* CH4* → CH3* + H* on the Si-terminated NiSi2(111) surface: optB88-vdW//rev-vdW-DF2 (remark: not checked against measurements) reaction energy with each species adsorbed separately -0.42 eV
* a regular Hf-O bond near the interface of amorphous HfO2 on amorphous InGa3Zn2O8, 1.6 Å into the amorphous HfO2 from interface 2, total charge 0, reaction: Hf-O + HF → Hf-F + H-O: r²SCAN+rVV10 (remark: one path at one site in one model; the start was held apart, and is no minimum; a doubtful saddle; no saddle lies above both ends; more than one step, with one saddle converged; not checked against measurements) activation energy of the forward reaction 0.00 eV
* reactant complex of the gas-phase ligand exchange Nb((CH3)3CN)(N(CH3)2)3 + AlCl3 → Nb((CH3)3CN)(N(CH3)2)2Cl + Al(N(CH3)2)Cl2, in the singlet electronic state: PBE0-D3(BJ)//ωB97X-D3(BJ) (remark: not checked against measurements) enthalpy minus the summed enthalpies of the isolated reactants, all at 298 K -199.3 kJ/mol
* gaseous GaC4H12NO in the saturated vapor over solid Ga2(C2H6NO)2(Me)4 (C2H6NO has SMILES CN(C)[O-]), molecular solid, P21/c, 2 f.u. per primitive cell: r²SCAN+rVV10//rev-vdW-DF2 (remark: the same calculation in rev-vdW-DF2 missed its lab check on differences between like compounds; melting and decomposition are ignored) mole fraction at the temperature giving a vapor pressure of 1 Torr 7.6e-05
* orthorhombic Ni5Al3 (No. 65), off-stoichiometric with 0.2 at% extra Ni, axes chosen so that a < b: r²SCAN + transition-state theory with r²SCAN vibrations (remark: this method missed its lab check on diffusion in compounds; a lower path may exist) Ea(Al, ∥ c, 300 °C) for net transport, non-tracer 2.70 eV, base-10 logarithm of the net-transport diffusion coefficient of aluminum along [001], as distinct from its tracer value, in cm²/s at 100 °C -38.7, base-10 logarithm of the net-transport diffusion coefficient of aluminum along [001], as distinct from its tracer value, in cm²/s at 300 °C -25.9, base-10 logarithm of the net-transport diffusion coefficient of aluminum along [001], as distinct from its tracer value, in cm²/s at 400 °C -22.4, frequency factor D0 for net transport of aluminum along c, as distinct from tracer diffusion 0.006 cm²/s, activation volume for net-transport (non-tracer) diffusion of Al along the c axis 0.69 atomic volumes
* Ia-3 In2O3 containing 1.9×10²¹ Y atoms/cm³ in place of 6.25% of the In atoms, periodic neutral impurity centers of point group 2, first coordination shell of 6 O, pristine r2SCAN lattice vectors, non-SOC calculation: r²SCAN (remark: not checked against measurements; another form is close in energy, and other methods may prefer it) energy shift of the top of the valence band on doping, with the cores of the host atoms lined up -0.035 eV, VBM spectral weight 95 %, yttrium character of the valence band edge 0.4 %, doping-induced conduction band edge shift (aligned at the host cores) 0.202 eV, conduction-band-edge spectral weight after doping 92 %, projection of the CBM state onto Y 1.5 %
* Co(0001) with a terrace Cl coverage of 1.2 nm⁻², etch step *Co + *Cl → CoCl(g) (the Co is an adatom, and takes Cl from the terrace), simulation cell with a 0.84 nm² cross-section parallel to the surface: transition-state theory on r²SCAN+rVV10 (remark: not checked against measurements; the products lie above the transition state) decimal logarithm of the rate constant for surmounting the barrier (s⁻¹) at T = 25 °C 8.2, decimal logarithm of the rate constant for surmounting the barrier (s⁻¹) at T = 250 °C 10.2, decimal logarithm of the rate constant for surmounting the barrier (s⁻¹) at T = 600 °C 11.3
* Sc–Ru pair (neutral atoms, isolated), lowest state found, referenced to the free atoms: scalar-relativistic CCSD(T) (remark: not checked against measurements) potential energy of interaction with the atoms 0.7 Å apart 527.2 eV, potential energy of interaction with the atoms 0.8 Å apart 299.9 eV, potential energy of interaction with the atoms 0.9 Å apart 173.5 eV, potential energy of interaction with the atoms 1 Å apart 102.2 eV, potential energy of interaction with the atoms 1.1 Å apart 60.24 eV, potential energy of interaction with the atoms 1.2 Å apart 34.43 eV
* a-InGaZnO4 (low density, 5.53 g/cc), Ga atom (bonded to 4 O at 1.83 to 1.88 Å), undefected host, quenched structure no. 5: LAK on r²SCAN geometries (remark: such values missed their lab check; a learned potential made the glass) nuclear quadrupole coupling constant C_Q of ⁷¹Ga 13.5 MHz
* P2O5-SiO2 glass with an atomic ratio Si:P of 8:1 (model composition Si32P4O74), reaction Si-O + HBr → Si-Br + H-O of one molecule with one Si-O bond, site selected for a low-lying product state, Si–O distance 1.63 Å, first shell of 4 O for the attacked Si and 2 Si for the leaving O, Si–O–Si = 137°: r²SCAN+rVV10 (remark: not checked against measurements; the glass is a bond-switching model) relative energy ΔE of the reactant complex (free gas + empty glass = 0) -0.45 eV
* gaseous MoCp(allyl), name: (allyl)(cyclopentadienyl)molybdenum: B2GP-PLYP-D3(BJ)//ωB97X-D3(BJ) (remark: not checked against measurements; a ground state's spin is unsure) first vertical ionization energy 6.43 eV, adiabatic ionization energy 6.06 eV, electron affinity (adiabatic) 0.95 eV, anion vertical electron detachment energy (VEDE) 0.98 eV
* adsorbed PH3 on amorphous SiO2 at an OH coverage of 4.1 groups per nm², molecularly adsorbed at 0.69 per nm²: rev-vdW-DF2//r²SCAN+rVV10 (remark: the same calculation in r2SCAN+rVV10 missed its lab check; one small patch, and a learned potential made the glass; the surface is metastable, as it has a lower form) adsorption energy (negative if bound) -0.47 eV
* the gas-phase dissociative ionization e⁻ + CCl2Br → CClBr⁺ + Cl + 2 e⁻: B2GP-PLYP-D3(BJ)//ωB97X-D3(BJ) (remark: not checked against measurements) 0 K thermochemical threshold energy 11.76 eV
* zincite (ZnO), vacancy–Cu defect pair (Vac_Zn–Cu_Zn), charge +1, spin 2, about C1 symmetry, nucleus: O with 1 Cu at 1.90 Å and 3 Zn at 2.01 to 2.03 Å, 1.9 Å from the atom with the most spin, mean of 2 alike: r²SCAN on HSE06 geometries (remark: the ground state is unsure; sensitive to the k-mesh; in a test radical the isotropic part was over 25% off the all-electron value) isotropic hyperfine interaction with the oxygen-17 nucleus -13.8 MHz, oxygen-17 anisotropic hyperfine constant b, defined by A∥ = a + 2b -7.86 MHz
* reactant complex of the gas-phase protolysis Pt(acac)2 + CH3OH → Pt(CH3O)(acac) + Hacac, singlet; Hacac: acetylacetone (enol), acac: acetylacetonate: ωB97M-V//ωB97X-D3(BJ) (remark: not checked against measurements) enthalpy minus the summed enthalpies of the isolated reactants, all at 298 K -29.5 kJ/mol
* monoclinic ZrO2 (No. 14), N interstitial (N_i), charge -2, spin 1/2, about C1 symmetry, nucleus: O with 4 Zr at 2.14 to 2.28 Å, 2.89 Å from the atom with the most spin: HSE (remark: this charge is never the stable one) isotropic hyperfine interaction with the oxygen-17 nucleus -4.29 MHz, oxygen-17 anisotropic hyperfine constant b, defined by A∥ = a + 2b -1.62 MHz, ¹⁷O quadrupole coupling constant -0.70 MHz, ηQ 0.33, ∫(ρ↑ − ρ↓) dV over the atom's Voronoi cell 0.008 electrons, s-orbital spin population in the atom's PAW sphere 0.001 electrons
* tetragonal ZrSiO4 (No. 141), H interstitial (H_i), lowest-energy structure taken separately for each charge: DD-r²SCAN (remark: not checked against measurements) V_rel (q = -1, EF = VBM) 2.7 Å3, Ω_rel for q = -1 with EF at the conduction-band minimum -1.6 Å3, dE_f/dε_∥ ((001) biaxial strain, tension positive, charge state -1, EF = E_VBM) 27 meV/%, strain derivative of the defect formation energy for uniaxial stress along [100] (tensile strain positive), charge state -1, EF at the VBM, minimum over defect orientations -10 meV/%, maximum strain derivative of the defect formation energy over orientations, uniaxial tension along [100], charge state -1, Fermi level at the VBM 36 meV/%
* surface step CH3NC(CH)O* + O* → CH3NC(C)O* + OH* on the (10-11) face of ruthenium: optB88-vdW//rev-vdW-DF2 (remark: not checked against measurements) reaction energy with each species adsorbed separately 0.32 eV
* gas-phase reaction Y(iPr-fmd)3 → Y(iPr-fmd)2 + iPr-fmd, iPr-fmd: N,N'-diisopropylformamidinato: ωB97M-V//PBE0-D3(BJ) (remark: not checked against measurements; the functionals disagree widely) bond dissociation enthalpy at 298 K 523.1 kJ/mol, ΔrG (298 K, 1 bar) 448 kJ/mol, ΔrG (500 K, 1 bar) 394 kJ/mol, ΔrG (700 K, 1 bar) 340 kJ/mol
* C2H6 on Al/Co-terminated CoAl(110): detailed balance with unit sticking on r²SCAN+rVV10//rev-vdW-DF2 (remark: the same calculation in rev-vdW-DF2 missed its lab check on binding energies; the slab's lower magnetic state isn't used) log10 of the desorption rate constant in s⁻¹ at 200 °C 11.6, log10 of the desorption rate constant in s⁻¹ at 300 °C 11.9, log10 of the desorption rate constant in s⁻¹ at 400 °C 12.0
* subsurface interstitial Cl under the Al/Ni-terminated NiAl(110) surface, 1.4 Cl atoms/nm², most stable site 2.15 to 4.3 Å deep: rev-vdW-DF2 largest host-lattice atomic displacement u_max 0.82 Å, strain energy in the host matrix 3.70 eV
* gas-phase dissociative electron attachment e⁻ + ZrCl4(NMe3) → ZrCl4⁻ + NMe3: B2GP-PLYP-D3(BJ)//ωB97X-D3(BJ) (remark: not checked against measurements) 0 K thermochemical threshold energy -0.39 eV
* In_3 on O-terminated TiN(111), O filling every site of the next N layer, most stable 3D or vertical isomer: r²SCAN+rVV10 (remark: an idealized termination) shortest In-In distance in the cluster 3.10 Å, shortest interatomic distance to O in the surface 2.19 Å, sum of the Bader charges of the cluster atoms 2.14 e, Hirshfeld-partitioned net spin moment on the supported cluster 0.0 μB, cluster adhesion energy referenced to the unrelaxed gas-phase cluster in its supported shape (positive means bound) 3.47 eV
* bare α-Al2O3(0001), N atom (bonded to H, C and Si, and to Al of the surface; one of 2 alike) of intact adsorbed SiH2(NHtBu)2, coverage 0.73 per nm²: r²SCAN ΔSCF on r²SCAN+rVV10 geometries (remark: not checked against measurements; partly dissociated, with a bond stretched by over 18%; a bond of the surface opens) core-level N 1s binding-energy shift (relative to N bonded to H, C and Si in gaseous SiH2(NHtBu)2) -0.11 eV, initial-state part of the N 1s shift (relative to N bonded to H, C and Si in gaseous SiH2(NHtBu)2) 0.85 eV, final-state (screening) part of the N 1s shift (relative to N bonded to H, C and Si in gaseous SiH2(NHtBu)2) -0.96 eV
* Li adatom on a free-standing 1H-MoSe2 monolayer with two neighbouring V_Se2 column vacancies, top and bottom Se missing in each: r²SCAN+rVV10 (remark: this method missed its lab check) depth of the deepest binding site below the free-atom energy (positive if bound) 3.09 eV, energy at the penetration transition state, referenced to the free atom -1.79 eV, E_f at the lowest-energy site (μ_Li = bulk Li) -1.47 eV, ETS for penetration vs. bulk Li -0.17 eV, energy at the most stable site relative to an adatom on the pristine sheet -1.49 eV, transition-state energy for passing through the sheet, relative to an adatom on the pristine sheet -0.19 eV
* L21 Pd2ZrAl, r2SCAN lattice parameters and atomic positions: PBEsol + Boltzmann transport with a constant mean free path (remark: not checked against measurements; the lattice has imaginary phonons at 295 K in one or more functionals) orbital contribution to the transverse MR ratio (3-axis avg., B·λ = 100 T·nm) 1.5 %, orbital contribution to the transverse MR ratio (3-axis avg., B·λ = 1000 T·nm) 43 %, longitudinal orbital MR ratio [ρ(B) − ρ(0)]/ρ(0) at Bℓ = 100 T nm, three-axis mean 0.98 %, longitudinal orbital MR ratio [ρ(B) − ρ(0)]/ρ(0) at Bℓ = 1000 T nm, three-axis mean 15 %
* gas-phase ion-pair formation e⁻ + Ir(iPr-amd)(CO) → Ir(iPr-amd)⁻ (rearranged) + CO⁺ + e⁻, iPr-amd: N,N'-diisopropylacetamidinato: B2GP-PLYP-D3(BJ)//ωB97X-D3(BJ) (remark: not checked against measurements; includes a large, rough spin-orbit shift; a ground state's spin is unsure; spin-contaminated) 0 K thermochemical threshold energy 16.87 eV
* GaF3 in amorphous form, reaction Ga(CH3)* + 2 F* → Ga vacancy + GaF2(CH3)(g) at a top Ga atom (originally bonded to 5 F), simulation cell with a 1.39 nm² cross-section parallel to the surface: rev-vdW-DF2//r²SCAN+rVV10 (remark: not checked against measurements; one site of one small amorphous model) desorption energy of the etching product 2.66 eV
* the fcc Ir(111) / one sheet of 2H-TaS2 / fcc Ir(111) junction, listed from the bottom up, matched at 13:9:13 surface cells, strained by up to 1%, each crystal's close-packed rows turned from the last one's by 14° then 14°, the two leads twinned, taking the sheet's zigzag rows: vdW-DF-cx (remark: the same calculation in r2SCAN missed its lab check; an idealized interface) work of adhesion (between the 2H-TaS2 and the upper Ir) 1.69 J/m²
* appearance of F⁺ from gaseous XeF4 under electron impact (co-products: XeF3 + 2 e⁻): B2GP-PLYP-D3(BJ)//ωB97X-D3(BJ) (remark: not checked against measurements) 0 K thermochemical threshold energy 19.70 eV
* reaction Pt(MeCp)* → Pt* + (MeCp)* on Si-terminated PtSi(011) (axes b < a < c): harmonic transition-state theory on RPBE//rev-vdW-DF2 (remark: the saddle is mainly another motion than the bond's breaking) log10 of the forward rate coefficient in s⁻¹ at 200 °C 5.2, log10 of the forward rate coefficient in s⁻¹ at 300 °C 6.5, log10 of the forward rate coefficient in s⁻¹ at 400 °C 7.5, log10 of the backward rate constant in site⁻¹ s⁻¹ at 300 °C and unit coverages 9.9
* gas-phase oxidative addition of H2 to RhCl(CO)2 to form RhH2Cl(CO)2: transition-state theory with Eckart tunneling on PBE0-D3(BJ)//ωB97X-D3(BJ) (remark: the same calculation in ωB97M-V missed its lab check on rates; overstated, as the saddle lies below the reactants; may be far slower at low pressure) common logarithm of the high-pressure limiting rate coefficient in cm³ molecule⁻¹ s⁻¹ at 100 °C -9.2, common logarithm of the high-pressure limiting rate coefficient in cm³ molecule⁻¹ s⁻¹ at 200 °C -9.8, common logarithm of the high-pressure limiting rate coefficient in cm³ molecule⁻¹ s⁻¹ at 300 °C -10.2, common logarithm of the high-pressure limiting rate coefficient in cm³ molecule⁻¹ s⁻¹ at 400 °C -10.4